{"compound": "clean InN(0001)-2×2 with In adatoms", "system": "reaction N2H4(g) → NH2* + NH2* (dissociative adsorption; NH2 goes to the In rest atom and NH2 to the In adatom) at an adatom and the nearest rest atom (bare In and bare In), 1.30 nm² cell", "method": "RPBE//r2SCAN+rVV10", "remark": "not checked against measurements; its electronic state is in doubt", "precursor-state adsorption energy before reaction (negative = bound) [eV]": -1.35, "reaction energy ΔE, separated reactants → product [eV]": -2.77}
{"compound": "bare MgO(100) surface", "system": "reaction Si2Cl6 → SiCl3* + SiCl3* (dissociative adsorption; SiCl3 = trichlorosilyl), 1.41 nm² supercell", "method": "RPBE//r2SCAN+rVV10", "remark": "not checked against measurements; that state lies past the path's highest saddle", "precursor-state adsorption energy before reaction (negative = bound) [eV]": 0.00}
{"compound": "chlorine-passivated germanium (110) surface", "system": "reaction Ge2H6(g) + Cl* → GeH3* + GeH3Cl(g) (exchange with a surface group; the two bonds swap partners) at a surface Ge atom, 1.36 nm² supercell", "method": "HSE06-D3(BJ)//r2SCAN+rVV10", "remark": "not checked against measurements; includes the strain of a crowded layer", "precursor-state adsorption energy before reaction (negative = bound) [eV]": -0.32, "overall reaction energy at the best site found, separated reactants to separated products [eV]": -0.44}
{"compound": "clean wurtzite ZnO(10-10) surface", "system": "reaction AlMe3 → AlMe2* + Me* (dissociative adsorption), 1.34 nm² supercell", "method": "rev-vdW-DF2//r2SCAN+rVV10", "remark": "not checked against measurements", "precursor-state adsorption energy before reaction (negative = bound) [eV]": -2.15, "reaction energy ΔE, separated reactants → product [eV]": -0.97, "E(product, best site found) − E(separated reactants) [eV]": -2.54}
{"compound": "otherwise H-covered GaN(0001)", "system": "reaction N2H4(g) + C2H5* → N2H3* + C2H6(g) (exchange with a surface group; the molecule's H atom bonds to the surface group's C atom, and the rest of the molecule stays on the surface) at a surface Ga atom, H on three top atoms in four, a neighbouring Ga bears H, 1.05 nm² cell", "method": "r2SCAN+rVV10", "remark": "not checked against measurements", "precursor-state adsorption energy before reaction (negative = bound) [eV]": -1.96, "reaction energy ΔE, separated reactants → separated products [eV]": -0.63, "reaction energy from separated reactants to adsorbed products, before desorption [eV]": -0.74, "desorption energy of the volatile product [eV]": 0.11}
{"compound": "Si(001)-(2×1):H surface, apart from the reacting sites", "system": "reaction GeH3CH3(g) → GeH2CH3* + H* (dissociative adsorption) at neighbouring atoms of two dimers in one row (bare Si and bare Si), 2.36 nm² supercell", "method": "HSE06-D3(BJ)//r2SCAN+rVV10", "remark": "not checked against measurements", "precursor-state adsorption energy before reaction (negative = bound) [eV]": -0.48, "reaction energy ΔE, separated reactants → product [eV]": -2.77}
{"compound": "α-cristobalite SiO2(101) surface with a single-silanol density of 4.9 nm⁻²", "system": "reaction O-Fe(C5H5)* + N2H4 → O-Fe(NHNH2)* + CpH (co-reactant's ligand exchange; following O-H* + FeCp2 → O-Fe(C5H5)* + CpH; the grafted Fe is bonded to one O and one OH of the surface), 1.63 nm² supercell", "method": "HSE06-D3(BJ)//r2SCAN+rVV10", "remark": "not checked against measurements", "precursor-state adsorption energy before reaction (negative = bound) [eV]": -1.11, "reaction energy ΔE, separated reactants → separated products [eV]": 0.71, "overall reaction energy at the best site found, separated reactants to separated products [eV]": 0.55, "reaction energy from separated reactants to adsorbed products, before desorption [eV]": -0.07, "desorption energy of the volatile product [eV]": 0.78}
{"compound": "OH/H-terminated Si0.5Ge0.5(100) (OH on dimer Si, H on dimer Ge, on alternate sides of the row)", "system": "etch step (*GeH)(*Si)2Si(OH) + H2O(g) → (*Si)2Si(OH)2 + *GeH2 (H2O breaking the Si-Ge dimer bond), initial-state d(Si–O) = 1.66 Å, d(Si–Si) = 2.35, 2.37 Å, d(Si–Ge) = 2.47 Å, 1.22 nm² surface cell", "method": "ωB97M-V//r2SCAN+rVV10", "remark": "not checked against measurements; one random arrangement of the alloy", "adsorption energy of the unreacted molecule (negative = exothermic) [eV]": -0.61, "ΔE_rxn (separated reactants → product) [eV]": -1.13}
{"compound": "clean GaAs(110)", "system": "reaction AsH2C(CH3)3(g) → AsHC(CH3)3* + H* (dissociative adsorption; AsHC(CH3)3 goes to the Ga atom and H to the As atom) at two bonded surface atoms (bare Ga and bare As), 1.35 nm² cell", "method": "rev-vdW-DF2//r2SCAN+rVV10", "remark": "not checked against measurements", "precursor-state adsorption energy before reaction (negative = bound) [eV]": -0.81, "reaction energy ΔE, separated reactants → product [eV]": -0.66}
{"compound": "β-Ga2O3(010), bare", "system": "reaction H2 → H* + H* (dissociative adsorption), 1.37 nm² supercell", "method": "HSE06-D3(BJ)//r2SCAN+rVV10", "remark": "not checked against measurements", "precursor-state adsorption energy before reaction (negative = bound) [eV]": -0.25, "E(product, best site found) − E(separated reactants) [eV]": -1.64}
{"compound": "amorphous Si3N4 surface terminated with 4.3 NH2 and 4.3 NH per nm²", "system": "etch step (*N)2(*NH)Si(OH) + H2O(g) → (*N)2Si(OH)2···*NH2 (H2O adding across the Si-N back bond (to *NH), with a neighbouring group of the surface as the proton's relay), Si centre, starting bond lengths Si–O 1.64 Å, Si–N 1.71, 1.79 and 1.86 Å, surface area per cell 1.16 nm²", "method": "rev-vdW-DF2//r2SCAN+rVV10", "remark": "not checked against measurements; one patch of a glass that a learned potential made; one site of one small amorphous model; the surface is metastable, as it has a lower form", "adsorption energy of the pre-reaction complex (negative if exothermic) [eV]": -0.71}
{"compound": "hydroxylated α-Al2O3(0001), with 15.3 bridging OH per nm²", "system": "reaction O-H* + SiH3Me → O-SiH2Me* + H2 (first ligand exchange), 1.37 nm² cell", "method": "RPBE//r2SCAN+rVV10", "remark": "not checked against measurements", "energy of adsorption of the unreacted species (exothermic taken as negative) [eV]": 0.16, "overall reaction energy ΔE (isolated reactants → isolated products) [eV]": -0.02, "reaction energy ΔE at the best site sampled, with reactants and products at infinite separation [eV]": -0.28, "reaction energy from isolated reactants to adsorbed products (before desorption) [eV]": 0.00, "energy of desorption of the volatile reaction product [eV]": -0.03}
{"compound": "otherwise hydrogen-terminated diamond(110)", "system": "reaction NH3(g) → NH2* + H* (dissociative adsorption) at two bonded surface atoms (bare C and bare C), 1.07 nm² supercell", "method": "RPBE//r2SCAN+rVV10", "remark": "not checked against measurements", "precursor-state adsorption energy before reaction (negative = bound) [eV]": 0.01, "reaction energy ΔE, separated reactants → product [eV]": -1.17}
{"compound": "bare bixbyite Y2O3(111)", "system": "etch step CH3F(g) → CH3 (on 1 O) + F (on 3 Y) (CH3F breaking its C-F bond), 1.94 nm² cell", "method": "HSE06-D3(BJ)//r2SCAN+rVV10", "remark": "not checked against measurements", "adsorption energy of the pre-reaction complex (negative if exothermic) [eV]": -0.71, "ΔE (separated reactants → product) [eV]": -2.93}
{"compound": "adsorbate-free rutile GeO2(110)", "system": "etch step CH2F2(g) → CH2F (on 1 O) + F (on 1 Ge) (CH2F2 breaking its C-F bond), cell area 1.07 nm²", "method": "RPBE//r2SCAN+rVV10", "remark": "not checked against measurements; sensitive to the slab's thickness", "adsorption energy of the pre-reaction complex (negative if exothermic) [eV]": 0.14, "ΔE (separated reactants → product) [eV]": -0.87}
{"compound": "bare anatase TiO2(101)", "system": "reaction SiH3(NiPr2) → SiH3* + NiPr2* (dissociative adsorption), cell area 1.16 nm²", "method": "r2SCAN+rVV10", "remark": "not checked against measurements", "energy of adsorption of the unreacted species (exothermic taken as negative) [eV]": -0.90, "product energy relative to the isolated reactants [eV]": -1.05, "E_product − E_separated reactants at the lowest-energy site found [eV]": -1.14}
{"compound": "4H-SiC(0001), otherwise H-terminated", "system": "reaction PH3(g) → PH2* + H* (dissociative adsorption) at two neighbouring top atoms (bare Si and bare Si), 0.98 nm² supercell", "method": "rev-vdW-DF2//r2SCAN+rVV10", "remark": "not checked against measurements; its electronic state is in doubt", "precursor-state adsorption energy before reaction (negative = bound) [eV]": -1.14, "reaction energy ΔE, separated reactants → product [eV]": -3.24}
{"compound": "YF3(010)", "system": "ligand transfer F* + TiCl4 → Cl* + TiFCl3, which hands Cl to a top Y atom (originally bonded to 8 F), 1.66 nm² supercell", "method": "r2SCAN+rVV10", "remark": "not checked against measurements", "adsorption energy of the unreacted molecule (negative = exothermic) [eV]": -1.07, "overall reaction energy, separated reactants to separated products [eV]": -0.10, "reaction energy from the separated reactants to the adsorbed products, before desorption [eV]": -1.20, "energy to desorb the gaseous product [eV]": 1.11}
{"compound": "H-covered In0.5Ga0.5P(001)-2×2", "system": "reaction Zn(C2H5)2(g) + H* → ZnC2H5* + C2H6(g) (exchange with a surface group; the molecule's C atom bonds to the surface group's H atom, and the rest of the molecule stays on the surface) at a surface P atom, one H on each dimer, 1.28 nm² cell", "method": "RPBE//r2SCAN+rVV10", "remark": "not checked against measurements; one random arrangement of the alloy", "energy of adsorption of the unreacted species (exothermic taken as negative) [eV]": 0.39, "overall reaction energy ΔE (isolated reactants → isolated products) [eV]": -0.76, "reaction energy from isolated reactants to adsorbed products (before desorption) [eV]": -0.55, "energy of desorption of the volatile reaction product [eV]": -0.21}
{"compound": "hydroxylated monoclinic HfO2(-111), with 2.3 terminal OH and 2.3 bridging OH per nm²", "system": "reaction O-H* + BCl3 → O-BCl2* + HCl (first ligand exchange), cell area 1.31 nm²", "method": "HSE06-D3(BJ)//r2SCAN+rVV10", "remark": "not checked against measurements; includes a rearrangement of the surface; other bonds change too", "energy of adsorption of the unreacted species (exothermic taken as negative) [eV]": -2.48}
{"compound": "fluorinated In2O3(111) surface of the bixbyite phase at a F coverage of 3.4 nm⁻²", "system": "ligand transfer F* + AlCl(CH3)2 → CH3* + AlFCl(CH3), which hands CH3 to a top In atom (originally bonded to 3 O and 3 F), 1.78 nm² supercell", "method": "RPBE//r2SCAN+rVV10", "remark": "not checked against measurements; the reagent may bind far more strongly at the surface's O", "adsorption energy of the unreacted molecule (negative = exothermic) [eV]": -1.02}